Compound; Space group; Functional; Piezoelectric stress coefficient e33 maximized over crystal orientation [C/m2]; Largest longitudinal piezoelectric charge coefficient [pC/N]; Maximum shear piezoelectric coefficient d [pC/N]; Magnitude of the hydrostatic piezoelectric coefficient dh [pC/N]; Highest longitudinal piezoelectric coefficient g [mV m/N]; Maximum thickness-mode electromechanical coupling coefficient k_t² [%]
MnGa2SeS3; P1; r²SCAN and HSE06; 0.17; 2.4; 6.5; 0.3; 33.3; 0.4
Gd3CuGeS7; P63; r²SCAN and HSE06; 1.67; 44.9; 48.6; 11.5; 184; 18.8